DFT results

With HSE06, we obtain for NbTaZrSb (I4/mmm) a formation energy from the elements of -0.33 eV atom⁻¹.